the 180° domain wall on (010) in polar orthorhombic (Pca21) ZrO2, with the tetragonal pattern reversed and the polar layers in register, which is locally Pbca, strained across the polar axis by 0% along a and -1.5% along b by DFT (PBEsol) (remark: not checked against measurements) → polarisation jump ΔP across the wall, oxygen not leaving its cation tetrahedron 114.6 μC cm⁻²
transfer of one hydrogen atom from adsorbed CH3C(CH2)CH3 to the Mo/N-terminated β-Mo2N(001) surface to leave adsorbed CH3C(CH)CH3 by optB88-vdW//rev-vdW-DF2 (remark: the same calculation in rev-vdW-DF2 missed its lab check) → ETS − EIS, with the adsorbed reactant as initial state 0.63 eV, ETS − E(gas-phase reactant) -0.81 eV
SnCl3(NCO)⁺ → NCO⁺ + SnCl3 (gas phase) by ωB97M-V//ωB97X-D3(BJ) (remark: not checked against measurements) → dissociation energy D_0 4.33 eV
the reaction CHNH2* → CNH2* + H* on Si-terminated CoSi2(111) by harmonic transition-state theory on RPBE//rev-vdW-DF2 → log10 of the forward rate constant in s⁻¹ at 200 °C 6.0, log10 of the forward rate constant in s⁻¹ at 300 °C 7.4, log10 of the forward rate constant in s⁻¹ at 400 °C 8.4, log10 of the reverse rate constant in s⁻¹ at 300 °C, per site at unit coverages 5.4
an extra F atom in amorphous Ru50Ta50, in one cell, at the most stable site, with nearby atoms Ta 2.15, Ta 2.16, Ru 2.28, Ta 2.28, Ta 2.68 Å away by DFT (r2SCAN) (remark: a learned potential made the glass) → ν_min of the three F modes (host fixed) 252 cm^-1, partial-Hessian vibrational frequency (only the F atom displaced, middle of three modes) 327 cm^-1, highest of the three local vibrational mode (LVM) frequencies of F in the frozen host 346 cm^-1
hydrogenated amorphous silicon nitride (a-SiN:H, 20 at.% H, Si44N62H26 supercell), reaction Si-H + H2S → Si-SH + H2 of one molecule with one Si-H bond, attack at Si bearing 1 H and 3 N, leaving H attached to 1 Si, one 1.47 Å bond chosen as representative by r2SCAN+rVV10 (remark: the glass is a bond-switching model) → zero-point shift in the energy of the molecular precursor state at the bond (free gas and empty glass as reference) 0.12 eV, change in zero-point energy on reaction, from the free gas and the empty glass to the reacted glass and the free by-product -0.10 eV
a-InGaZnO (In:Ga:Zn = 2:2:1), O atom (bonded to 1 In, 1 Ga and 2 Zn; 3.88 Å from the defect) at interstitial H (charge +1; as a hydroxyl; nearest metals In at 2.5 Å, In at 2.7 Å, In at 2.7 Å, In at 2.7 Å and Zn at 2.7 Å) by DFT (r2SCAN) (remark: not checked against measurements; a learned potential made the glass; includes a lasting rearrangement of the glass; without the cell's charged background, about 0.2 eV higher per unit of positive charge; with the core hole its sign may differ) → O 1s binding energy shift in the initial-state approximation, relative to the O mean in the pristine film 0.39 eV, defect-induced initial-state shift in the O 1s binding energy of the same atom 0.07 eV
bare Cu(111), reaction Ru(tmm)(CO)3 → Ru(CO)3* + tmm* (Ru(tmm)(CO)3 = tricarbonyl(trimethylenemethane)ruthenium) at a full inhibitor layer of benzenethiol (bound by PhSH → C6H5S* + ½ H2; 5.4 per nm²), 1.48 nm² cell, gas at 10 Pa by transition-state theory on optB88-vdW//r2SCAN+rVV10 (remark: not checked against measurements; a surface atom is drawn up, over an unknown barrier; from a constrained structure, not a true saddle; its electronic state is in doubt; with estimated vibrations) → log10 of the surface reaction rate constant relative to the adsorbed state, k in s⁻¹, T = 250 °C -18.6
rutile TiO2, missing O atom, charge 0, spin 1, about C1 symmetry, nucleus: Ti with 6 O at 2.00 to 2.03 Å, with the most spin by hybrid DFT (HSE06) (remark: hardly checked against measurements for such a metal; much of the isotropic part may be the PAW potential's error; the orbital term is left out, and may be large) → ⁴⁷Ti hyperfine matrix eigenvalue with the smallest absolute value 5.45 MHz, intermediate-magnitude principal value of the ⁴⁷Ti hyperfine tensor 11.0 MHz, largest-magnitude principal value of the ⁴⁷Ti hyperfine tensor 28.3 MHz, core-polarization (CP) term of the ⁴⁷Ti contact hyperfine interaction 24.1 MHz
heavily B-doped 4H-SiC (P6_3mc) with 6.25% substitution on the Si sublattice (3.0×10²¹ cm⁻³), ordered neutral h-site dopants, 4 C neighbors, undoped-host lattice (r2SCAN), site sym. 3m, w/o SOC by DFT (r2SCAN) (remark: not checked against measurements; another form is close in energy, and other methods may prefer it) → energy of the lowest split conduction-band-edge level in the doped crystal relative to the undoped edge 0.142 eV, spectral weight carried by the lowest level arising from the conduction-band-edge splitting 70 %, shift of the second-lowest split CBM level upon doping 0.461 eV, spectral weight of the second-lowest sublevel of the split CBM 21 %, shift of the third-lowest component of the split CBM relative to the undoped CBM 0.502 eV, spectral weight of the third-lowest level into which the conduction band edge splits 7 %
bare Cu2O(111) surface, ordered monolayer of the phosphonic acid C18H39O3P (R-PO(OH)2 → RPO3H* + H*, R = octadecyl, H* on a surface anion), 3.23 molecules/nm², 1 per cell by r2SCAN+rVV10 on rev-vdW-DF2 geometries (remark: this kind of calculation missed its lab check; such changes were mostly too negative; a non-stoichiometric surface may be more stable; includes a rearrangement of the surface) → coating-induced work function change Δφ from the vacuum level shift under flat-band conditions -0.89 eV
methylated a-SiO2 (SiOCH model) with 2.8 Si-CH3 and 1.4 OH per nm², (1-ethyl-1,4-cyclohexadiene)(ethylbenzene)ruthenium adsorbed, 1.45 nm² supercell by r2SCAN+rVV10 (remark: one patch of a glass that a learned potential made; the slab may have a lower form) → difference in cell dipole moment, after minus before adsorption (positive if its positive end points outward) 0.22 e Å, ΔZPE for adsorption 0.04 eV, entropy of adsorption in the harmonic approximation at 250 °C and 1 bar -201 J/(mol K)
one HF molecule on free-standing graphene with a ten-atom hole (two fused rings) whose 8 rim atoms each carry one H by HSE06-D3(BJ) on r2SCAN+rVV10 geometries (remark: r2SCAN+rVV10 missed its lab check on the few such cases measured; partly strain, at r2SCAN+rVV10's lattice constant) → ΔETS for permeation (vs. free gas) 0.080 eV, Ea for membrane permeation (from the physisorbed state) 0.264 eV
AuIn2 (space group Fm-3m) by RPBE (remark: not checked against measurements) → λep 0.446, λtr 0.399, logarithmic average phonon frequency ω_log 7.67 meV
hydrogen at the coincidence-lattice interface of molybdenum (110) with the nitrogen-terminated (0001) face of WC-type TaN, ground-state interstitial site, one solute per 1.05 nm² of interface, 15:14 surface-cell match, rotation angle 0.4°, TaN under 1.4% and -0.7% in-plane strain by DFT (r2SCAN) (remark: not checked against measurements; an idealized interface, with no sites tried inside the TaN) → segregation energy relative to an interstitial site in bulk Mo (negative = favorable segregation) -0.83 eV
gaseous Pt(CO)2(OH2), name: aquadicarbonylplatinum by ωB97M-V without VV10//ωB97X-D3(BJ) → molecular dipole moment 3.97 D
amorphous indium-zinc oxide (1:3 In:Zn), O atom (bonded to 3 In and 1 Zn; 3.56 Å from the defect) at an O vacancy holding two H (charge +2; as one H on metal and a hydroxyl; the missing O was bonded to 1 In and 3 Zn; nearest metals Zn at 1.9 Å, Zn at 1.9 Å, In at 2.4 Å, Zn at 2.5 Å and Zn at 3.0 Å) by DFT (r2SCAN) (remark: not checked against measurements; a learned potential made the glass; without the cell's charged background, about 0.2 eV higher per unit of positive charge; with the core hole its sign may differ) → O 1s binding energy shift in the initial-state approximation, relative to the O mean in the pristine film -0.13 eV, defect-induced initial-state shift in the O 1s binding energy of the same atom 0.23 eV
tetragonal PbTiO3 (space group P4mm), Cr-on-Ti substitution by r2SCAN with HSE06 band edges (remark: less sure for a partly filled d or f shell; the host's gap is unsure; this method missed its lab check) → ε(+/0) − Ev 0.94 eV, Ec − ε(+/0) 2.12 eV, ε(0/-) − Ev 1.33 eV, Ec − ε(0/-) 1.73 eV
adsorbed SiClF3 on Ni–Si-terminated NiSi(010) (lattice constants ordered b < a < c) by rev-vdW-DF2 (remark: this method missed its lab check on binding energies) → harmonic free energy of adsorption at 10 Pa and 200 °C 0.90 eV, harmonic free energy of adsorption at 10 Pa and 300 °C 1.13 eV, harmonic free energy of adsorption at 10 Pa and 400 °C 1.35 eV
F-43m 3C-SiC with Te impurities filling 6.25% of the C sites (N_Te = 3.0×10²¹ cm⁻³), periodic dopants in charge state q = 0, undoped lattice parameters from r2SCAN, w/o SOC by DFT (r2SCAN) (remark: not checked against measurements) → energy of the lowest split conduction-band-edge level in the doped crystal relative to the undoped edge -1.521 eV, spectral weight carried by the lowest level arising from the conduction-band-edge splitting 31 %, shift of the second-lowest split CBM level upon doping 0.131 eV, spectral weight of the second-lowest sublevel of the split CBM 66 %
gas-phase reaction Zn(guan)2 → Zn(guan) + guan, guan: N,N'-diisopropyl-2-dimethylamidoguanidinato by a collision-limit estimate on ωB97M(2)//PBE0-D3(BJ) (remark: not checked against measurements) → upper-bound log10 k(p→∞) at 200 °C, with k in s⁻¹ -20.9, upper-bound log10 k(p→∞) at 300 °C, with k in s⁻¹ -13.4, upper-bound log10 k(p→∞) at 400 °C, with k in s⁻¹ -8.2
wurtzite-structure AlN with 33.3% of its cation sites occupied by Yb, cell and ions relaxed to zero stress, single Al32Yb16N48 SQS cell by HSE06 on r2SCAN+rVV10 geometries (remark: this method missed its lab check; 4f levels left out) → theoretical band gap (counting any defect levels) 4.19 eV
Si0.5Ge0.5(100), with OH on each dimer's Si and H on its Ge, on alternate sides of the row, reaction aniline → NHPh* + H* (by N-H scission, opening one of the surface's Si-Ge bonds), surface cell area 1.22 nm², p = 10 Pa by transition-state theory on optB88-vdW//r2SCAN+rVV10 (remark: r2SCAN+rVV10 missed its lab check on sticking probabilities; a higher saddle may lie on the way; one random arrangement of the alloy) → Arrhenius activation energy referenced to the adsorbed state at 250 °C 0.91 eV, log10 of the surface reaction rate constant relative to the adsorbed state, k in s⁻¹, T = 250 °C 3.2, log10 of the backward rate constant (s⁻¹) at 250 °C 2.2, log10 of the forward rate per site in s⁻¹ at 250 °C, ignoring the reverse reaction -2.8
reaction CHNH2* → CNH2* + H* on Si-terminated ZrSi2(021) (axes c < a < b) by RPBE//rev-vdW-DF2 → ETS − EIS, with the adsorbed reactant as initial state 1.07 eV
NiAl (space group Pm-3m), Pt migration by the vacancy mechanism, on Ni's site, paired with a vacancy of Ni, rich limits set by the pure elements or spontaneous vacancies, ignoring other compounds by RPBE on r2SCAN geometries (remark: the same calculation in r2SCAN missed its lab check; diffusion in real samples may be far faster) → Ni-rich activation energy for diffusion via equilibrium vacancies 3.57 eV, Al-rich activation energy for diffusion via equilibrium vacancies 2.53 eV
solid Ga2(C5H8N3)2(Me)4 (C5H8N3 has SMILES C1CN2CC[N-]C2=N1), molecular crystal, SG P-1, 2 f.u./primitive cell, hypothetical packing from the Al analog, disordered structure modeled as ordered by rev-vdW-DF2 → mean r(Ga–N) 1.991 angstrom, mean r(Ga–C) 1.990 angstrom, minimum intermolecular C–H distance 2.51 angstrom, minimum intermolecular N–H distance 2.58 angstrom, closest intermolecular H···H contact 2.16 angstrom, minimum intermolecular Ga–C distance 4.14 angstrom
a-InGaZnO (In:Ga:Zn = 1:2:1), O atom (bonded to 1 In, 2 Ga and 1 Zn; 3.80 Å from the defect) at an O vacancy (charge 0; the missing O was bonded to 1 In, 1 Ga and 1 Zn; nearest metals Ga at 1.6 Å, Zn at 1.8 Å, In at 2.0 Å, Zn at 3.4 Å and Ga at 3.5 Å) by DFT (r2SCAN) (remark: such values missed their lab check; a learned potential made the glass) → ¹⁷O C_Q 4.27 MHz, EFG tensor asymmetry 0.41
dissociative attachment process e + NbH2 → H + NbH⁻ in the gas phase by ωB97M-V//ωB97X-D3(BJ) (remark: not checked against measurements; a ground state's spin is unsure) → 0 K thermochemical limit for the reaction 2.04 eV
the reaction Mo(CH3C(CH2)(CH3)N)* → Mo* + CH3C(CH2)(CH3)N* on Mo(321) by harmonic transition-state theory on r2SCAN+rVV10//rev-vdW-DF2 (remark: the same calculation in rev-vdW-DF2 missed its lab check on barriers; an earlier saddle may be higher) → log10 of the forward rate constant in s⁻¹ at 200 °C 5.0, log10 of the forward rate constant in s⁻¹ at 300 °C 6.5, log10 of the forward rate constant in s⁻¹ at 400 °C 7.6, log10 of the reverse rate constant in s⁻¹ at 300 °C, per site at unit coverages 5.4
clean Si(100) (p(2×2), buckled dimers), recoil ejection of Si from the surface, kick 25° from the outward normal at a random open azimuth to the Si atom, which has 3 Si-Si bonds to the surface and is outermost, 1.18 nm² cell at 0 K, one trajectory after a recoil of 9.555 eV by r2SCAN molecular dynamics → local magnetic moment in the atomic spheres of the Si at 79.77 fs 0.48 μ_B, local magnetic moment in the atomic spheres of the Si at 104.48 fs 0.54 μ_B
K adatom on a free-standing 1T-ZrS2 monolayer with a nearest-neighbour S divacancy across the layer, one vacancy in the top and one in the bottom face, at its most stable site by r2SCAN+rVV10 → distance of the atom from the monolayer mid-plane 3.33 angstrom, net atomic charge of K from Bader analysis 0.90 e, K magnetic moment (Hirshfeld) 0.00 μ_B, total magnetic moment 1 μ_B, minimum K–S separation 3.17 angstrom, minimum K–Zr separation 3.91 angstrom
gas-phase reaction Cd(NEt2)2 → Cd(NHEt)(NEt2) + C2H4 by r2SCAN-D4//PBE0-D3(BJ) (remark: not checked against measurements) → enthalpy of reaction at 298 K 89.7 kJ/mol